{"compound": "Tl2CuAsO4", "space_group": "P21", "system": "Sb substituting for As, 1 in 4", "method": "DFT-LDA", "remark": "doubtful: it includes the strain energy of another functional's geometry", "substitution energy [eV]": 1.33}
{"compound": "Rh2O3(II)-type Fe2O3", "space_group": "Pbcn, #60", "system": "C dopant on an O site (site 1 of 2), substitution level 1/24", "method": "r2SCAN meta-GGA", "remark": "doubtful: the run may have ended in a false, metastable or unconverged electronic or spin state", "substitution energy [eV]": 7.91}
{"compound": "wurtz-stannite Cu2HgSiS4", "system": "Te dopant on a Hg site, substitution level 1/4", "method": "AM05", "remark": "doubtful: it includes the strain energy of another functional's geometry", "substitution energy [eV]": 2.29}
{"compound": "YRh3Cu2", "space_group": "P6/mmm, #191", "system": "Hf dopant on an Y site, substitution level 1/6", "method": "HSE06 hybrid DFT", "remark": "doubtful: it relaxed to a cell whose proportions differ from the given one's by over 8%", "substitution energy [eV]": -2.90}
{"compound": "Bi3InSe6", "space_group": "Cm, #8", "system": "Si dopant on a Bi site (site 1 of 3), substitution level 1/9", "method": "DFT (PBEsol)", "remark": "doubtful: it includes the strain energy of another functional's geometry", "substitution energy [eV]": 1.05}
{"compound": "Nb3MoAl2C2", "space_group": "P3m1", "system": "V substituting for Nb (site 1 of 3), 1 in 12", "method": "WC", "remark": "doubtful: it includes the strain energy of another functional's geometry", "substitution energy [eV]": 0.21}
{"compound": "MgY2Te4", "space_group": "I41/amd", "system": "Bi substituting for Mg, 1 in 4", "method": "WC", "remark": "doubtful: it includes the strain energy of another functional's geometry", "substitution energy [eV]": 2.47}
{"compound": "Hf2ZrVN4", "space_group": "R3m, #160", "system": "Ti dopant on a Hf site (site 2 of 2), substitution level 1/8", "method": "r2SCAN meta-GGA", "remark": "doubtful: it includes the strain energy of another functional's geometry", "substitution energy [eV]": -0.30}
{"compound": "Sc2IrPd3Si4", "space_group": "C222, #21", "system": "Ni dopant on a Pd site (4-fold site), substitution level 1/9", "method": "PET-OMat-S (machine-learned potential)", "substitution energy [eV]": 0.00}
{"compound": "Mg2LaNbN4", "space_group": "Pmn2_1, #31", "system": "Ce dopant on a La site, substitution level 1/4", "method": "SevenNet-l3i5 (machine-learned potential)", "substitution energy [eV]": -0.20}
{"compound": "Ta5B2P", "space_group": "Fmmm, #69", "system": "Sn dopant on a Ta site (4-fold site), substitution level 1/20", "method": "PET-OMat-S (machine-learned potential)", "substitution energy [eV]": 3.71}
{"compound": "skutterudite ThPt4Ge12", "system": "Ag dopant on a Pt site, substitution level 1/8", "method": "MACE-MPA-0 (machine-learned potential)", "substitution energy [eV]": 2.21}
{"compound": "MgCdHg2Se4", "space_group": "I-42m, #121", "system": "Tl dopant on a Cd site, substitution level 1/4", "method": "r2SCAN+D3(BJ)", "substitution energy [eV]": 1.33}
{"compound": "PdAgZnIn", "space_group": "F-43m, #216", "system": "Au dopant on a Zn site, substitution level 1/8", "method": "r2SCAN meta-GGA", "remark": "doubtful", "substitution energy [eV]": -0.07}
{"compound": "Ta3W3Mo", "space_group": "Cm, #8", "system": "Nb dopant on a W site (site 1 of 3), substitution level 1/12", "method": "DFT-LDA", "remark": "doubtful: it includes the strain energy of another functional's geometry", "substitution energy [eV]": 0.04}
{"compound": "Pb2SeTe", "space_group": "Pmmn", "system": "Sb substituting for Te, 1 in 8", "method": "r2SCAN meta-GGA", "substitution energy [eV]": 1.34}
{"compound": "ZrS", "space_group": "I4_1md, #109", "system": "Bi dopant on a Zr site, substitution level 1/18", "method": "r2SCAN meta-GGA", "substitution energy [eV]": 4.83}
{"compound": "2H delafossite CuAlO2", "system": "Ag dopant on a Cu site, substitution level 1/8", "method": "HSE06 hybrid DFT", "remark": "doubtful: it includes the strain energy of another functional's geometry", "substitution energy [eV]": 0.84}
{"compound": "ε-TaN", "space_group": "P-62m, #189", "system": "Bi dopant on a Ta site (6-fold site), substitution level 1/18", "method": "HSE06 hybrid DFT", "remark": "doubtful: it includes the strain energy of another functional's geometry", "substitution energy [eV]": 8.21}
{"compound": "chalcopyrite AgInSe2", "space_group": "I-42d", "system": "Na substituting for Ag, 1 in 8", "method": "r2SCAN+D3(BJ)", "substitution energy [eV]": -1.81}
{"compound": "Nb2W2S5Se3", "space_group": "P1", "system": "Br substituting for Se (site 1 of 3), 1 in 6", "method": "HSE06 hybrid DFT", "remark": "doubtful: it includes the strain energy of another functional's geometry", "substitution energy [eV]": 1.04}
{"compound": "CaCo3B2", "space_group": "P6/mmm, #191", "system": "La dopant on a Ca site, substitution level 1/6", "method": "HSE06 hybrid DFT", "substitution energy [eV]": -0.18}
{"compound": "Sn3ZnO4", "space_group": "Amm2", "system": "Sb substituting for Zn (site 1 of 2), 1 in 4", "method": "r2SCAN+D3(BJ)", "remark": "doubtful", "substitution energy [eV]": 0.72}
{"compound": "B2 RhAl", "system": "Pt dopant on a Rh site, substitution level 1/16", "method": "BEEF-vdW", "substitution energy [eV]": 0.53}
{"compound": "SrLaY2Co", "space_group": "P2/m, #10", "system": "Sc dopant on a La site, substitution level 1/6", "method": "r2SCAN meta-GGA", "substitution energy [eV]": 0.14}
{"compound": "V8Rh", "space_group": "I4/mmm, #139", "system": "Fe dopant on a vanadium site (next to 8 V), substitution level 1/24", "method": "r2SCAN+rVV10", "substitution energy [eV]": -0.08}
{"compound": "Nb14MoRh", "space_group": "P4/mmm", "system": "W substituting for Nb (site 1 of 5), 1 in 28", "method": "HSE06 hybrid DFT", "substitution energy [eV]": -0.03}
{"compound": "Y4Ag3Zn", "space_group": "P4/mmm, #123", "system": "Au dopant on a Zn site, substitution level 1/4", "method": "DFT (PBEsol)", "substitution energy [eV]": -0.98}
{"compound": "La3Ir2", "space_group": "R-3, #148", "system": "Y dopant on a La site (14-fold site), substitution level 1/18", "method": "DFT (PBEsol)", "substitution energy [eV]": -0.30}
{"compound": "Ti2Co", "space_group": "Fd-3m, #227", "system": "Bi dopant on a Ti site (6-fold site), substitution level 1/16", "method": "HSE06 hybrid DFT", "substitution energy [eV]": 0.51}
{"compound": "Sc5Al3N8", "space_group": "P-4, #81", "system": "C dopant on a N site (next to 2 Al and 2 Sc), substitution level 1/16", "method": "HSE06 hybrid DFT", "substitution energy [eV]": 4.27}
{"compound": "η2-AlCu", "system": "Ni dopant on a Cu site (site 2 of 3), substitution level 1/15", "method": "HSE06 hybrid DFT", "substitution energy [eV]": -0.99}